First-principles data

With DFT-HSE06, we obtain for Ag3SbTe3 in R3c a calculated band gap of 1.2 eV.